First-principles data

Crystal, Case, Method, Remark, Result
intact Hf–O bond near the amorphous HfO2/amorphous SiO2 interface, "2.1 Å into the amorphous HfO2 from interface 1, total charge 0, reaction: among the atoms of Hf-O + NH3, a step that breaks Hf-O, Hf-O, Hf-O, Hf-O, Hf-O, Hf-O, Hf-O and N-H and forms Hf-O, Hf-N, Hf-O and O-H", HISS, "one path at one site in one model; a more direct path may be much lower; an end point may not be fully relaxed; more than one step, with one saddle converged; not checked against measurements", barrier for the forward reaction 2.64 eV; reverse reaction barrier 0.06 eV
intact In–O bond near the amorphous Al2O3/amorphous InGaZn4O7 interface, "2.0 Å into the amorphous InGaZn4O7 from interface 2, total charge 0, reaction: In-O + H2O → In-OH + H-O", HSE06, "one path at one site in one model; more than one step, with one saddle converged; not checked against measurements", barrier for the forward reaction 0.54 eV; reverse reaction barrier 0.52 eV
Si-O• near SiO2/Si(001) (model 2), "3.4 Å into the amorphous SiO2 from interface 2, total charge 0, reaction: O-H + H′2 → O-H′ + HH′", r2SCAN, one path at one site in one model; the same calculation in HSE06 missed its lab check, "barrier for the forward reaction 2.55 eV; reverse reaction barrier 2.58 eV; energy difference between final and initial states, E_f − Ei -0.03 eV"
an O vacancy near the interface of amorphous SiO2 on amorphous InGaZnO4, "5.9 Å into the amorphous SiO2 from interface 2, total charge 0, reaction: Si-Si + HF → Si-F + H-Si", HSE06, one path at one site in one model; the reactants have a lower arrangement; not checked against measurements, "barrier for the forward reaction 1.67 eV; energy difference between final and initial states, E_f − Ei -0.33 eV"
intact Al–O bond near the amorphous Al2O3/amorphous InGaZnO4 interface, "0.3 Å into the amorphous InGaZnO4 from interface 1, total charge 0, reaction: among the atoms of Al-O + H2, a step that breaks In-O, Zn-O, Zn-O and H-H and forms Zn-O, Zn-H, Zn-O and O-H", r²SCAN+rVV10, one path at one site in one model; a more direct path may be much lower; not checked against measurements, barrier for the forward reaction 1.79 eV; reverse reaction barrier 0.93 eV
intact Si–Si bond close to the Si4O5N2/Si(001) interface, "0.1 Å into the amorphous Si4O5N2 from interface 2, total charge 0, reaction: Si-Si + HF → Si-F + H-Si", RPBE, one path at one site in one model; the reactants have a lower arrangement; not checked against measurements, "barrier for the forward reaction 1.33 eV; energy difference between final and initial states, E_f − Ei 0.58 eV"
regular Si-O bond near the interface of SiO2 on the polar faces of 4H-SiC, "0.1 Å into the amorphous SiO2 from interface 1, the Si face, (0001), of 4H-SiC against SiO2, total charge 0, reaction: Si-O + H2O → Si-OH + H-O", RPBE, "one path at one site in one model; the bonds that change differ from those named; more than one step, with one saddle converged; not checked against measurements", barrier for the forward reaction 4.83 eV; reverse reaction barrier 0.04 eV
regular Al-O bond near the interface of Al2O3 on As-terminated In0.5Ga0.5As(001), "1.0 Å into the amorphous Al2O3 from interface 1, the upper As-terminated (001) face of In0.5Ga0.5As against Al2O3, total charge 0, reaction: Al-O + H2 → Al-H + H-O", RPBE, one path at one site in one model; the bonds that change differ from those named; not checked against measurements, "barrier for the forward reaction 2.21 eV; reverse reaction barrier 0.33 eV; energy difference between final and initial states, E_f − Ei 1.88 eV"
a regular Si-Si bond near the interface of SiO2 on Si0.75Ge0.25(001) strained to Si, "1.6 Å into the Si0.75Ge0.25 from interface 1, total charge 0, reaction: Si-Si + HF → Si-F + H-Si", HSE06, one path at one site in one model; not checked against measurements, barrier for the forward reaction 2.14 eV
Si dangling bond back-bonded to two Si and one O near the HfSiO4/Si(001) interface, "0.6 Å into the Si from interface 2, the lower (001) face of Si against HfSiO4, total charge +1, reaction: Si-H + H on an anion → bare Si + H2", HSE06, one path at one site in one model; the reactants have a lower arrangement; this method missed its lab check, "barrier for the forward reaction 0.78 eV; energy difference between final and initial states, E_f − Ei 0.67 eV"
V_O near the a-HfO2/a-InGaZn4O7 interface, "0.9 Å into the amorphous InGaZn4O7 from interface 2, total charge +2, reaction: H in the O vacancy + H on a nearby anion → the vacancy + H2", r2SCAN, "one path at one site in one model; the H2 is bound to the site; an end point may not be fully relaxed; more than one step, with one saddle converged; the path dips below its start; not checked against measurements", barrier for the forward reaction 2.17 eV
a Si dangling bond (backed by two Si and one O) near the interface of Al2O3 on Si(001), "0.6 Å into the Si from interface 1, the upper (001) face of Si against Al2O3, total charge 0, reaction: Si• + H2O → Si-OH + H", r²SCAN+rVV10, "one path at one site in one model; the released atom ends up bonded, not free; an end point may not be fully relaxed; more than one step, with one saddle converged; the path dips below its start; not checked against measurements", barrier for the forward reaction 0.26 eV
"N dangling bond bonded to two Si, close to the interface of Si3N4 on (001) Si", "1.6 Å into the amorphous Si3N4 from interface 1, total charge 0, reaction: N• + H2 → N-H + H", HSE06, one path at one site in one model; the dangling bond's spin starts on another atom; the bonds that change differ from those named; not checked against measurements, "barrier for the forward reaction 1.32 eV; reverse reaction barrier 0.91 eV; energy difference between final and initial states, E_f − Ei 0.41 eV"
Ga dangling bond (two As and one O neighbours) near the interface of Al2O3 on Ga-terminated GaAs(001), "0.5 Å into the GaAs from interface 2, the lower cation-terminated (001) face of GaAs against Al2O3, total charge +1, reaction: Ga-H + H in a bond of the channel → bare Ga + H2", HSE06, one path at one site in one model; the bonds that change differ from those named; the reactants have a lower arrangement; not checked against measurements, "barrier for the forward reaction 0.73 eV; energy difference between final and initial states, E_f − Ei -0.42 eV"
N(Si)2 dangling-bond defect near the interfaces of Si3N4 with the polar faces of Al0.25Ga0.75N, "5.2 Å into the amorphous Si3N4 from interface 1, the metal face, (0001), of Al0.25Ga0.75N against Si3N4, total charge 0, reaction: N• + H2 → N-H + H", HISS, one path at one site in one model; not checked against measurements, "barrier for the forward reaction 0.79 eV; reverse reaction barrier 0.96 eV; energy difference between final and initial states, E_f − Ei -0.18 eV"
host-network oxygen near the interface of a-InGa3Zn2O8 covered by a-Al2O3, "5.1 Å into the amorphous Al2O3 from interface 2, total charge +1, reaction: O-H → H on another O, sought towards the channel's middle", HISS, one path at one site in one model; not checked against measurements, "barrier for the forward reaction 0.53 eV; reverse reaction barrier 1.93 eV; energy difference between final and initial states, E_f − Ei -1.39 eV"
near-interface N dangling bond with three Ga back bonds for SiO2 on polar-oriented GaN, "1.0 Å into the GaN from interface 2, the N face, (000-1), of GaN against SiO2, total charge 0, reaction: among the atoms of N-H + H′2, a step that breaks H-H and forms N-H and Si-H", HSE06, one path at one site in one model; a more direct path may be much lower; not checked against measurements, barrier for the forward reaction 0.84 eV; reverse reaction barrier 0.83 eV
a regular Si-O bond near the interface of HfO2/SiO2 on Si0.75Ge0.25(001) strained to Si, "0.5 Å into the amorphous SiO2 from interface 1, the upper (001) face of Si0.75Ge0.25 against SiO2, total charge 0, reaction: Si-O + H2 → Si-H + H-O", RPBE, one path at one site in one model; may include a change elsewhere in the stack; the reactants have a lower arrangement; not checked against measurements, "barrier for the forward reaction 1.99 eV; energy difference between final and initial states, E_f − Ei 1.14 eV"
Si dangling bond back-bonded to two Si and one O near the HfO2/Si(001) interface, "0.6 Å into the Si from interface 2, the lower (001) face of Si against HfO2, total charge 0, reaction: Si-H → bare Si + H in a nearby bond", r2SCAN, one path at one site in one model; the same calculation in HSE06 missed its lab check, "barrier for the forward reaction 2.59 eV; reverse reaction barrier 0.48 eV; energy difference between final and initial states, E_f − Ei 2.10 eV"
•Si≡N3 defect near the interface of Si3N4 on polar-face GaN, "1.0 Å into the amorphous Si3N4 from interface 2, the N face, (000-1), of GaN against Si3N4, total charge 0, reaction: Si-H + H′2 → Si-H′ + HH′", RPBE, one path at one site in one model; not checked against measurements, "barrier for the forward reaction 1.64 eV; reverse reaction barrier 2.36 eV; energy difference between final and initial states, E_f − Ei -0.72 eV"
V_O near the a-Al2O3/a-In3GaZn2O8 interface, "1.4 Å into the amorphous Al2O3 from interface 2, total charge +2, reaction: H in the O vacancy + H on a nearby anion → the vacancy + H2", HISS, one path at one site in one model; the reactants have a lower arrangement; not checked against measurements, barrier for the forward reaction 1.36 eV
near-interface N-Ga3 dangling bond for Al2SiO5 on GaN(0001), "1.1 Å into the GaN from interface 2, the N face, (000-1), of GaN against Al2SiO5, total charge 0, reaction: N• + H2 → N-H + H", r²SCAN+rVV10, "one path at one site in one model; the start was held apart, and is no minimum; a doubtful saddle; no saddle lies above both ends; the released atom ends up bonded, not free; not checked against measurements", barrier for the forward reaction 0.00 eV
"unsaturated bond on a Ge atom bonded to three other Ge atoms, close to the interface of GeO2 on Ge(001)", "0.9 Å into the Ge from interface 1, total charge 0, reaction: Ge-H + H′2 → Ge-H′ + HH′", HISS, one path at one site in one model; not checked against measurements, "barrier for the forward reaction 3.14 eV; reverse reaction barrier 3.18 eV; energy difference between final and initial states, E_f − Ei -0.04 eV"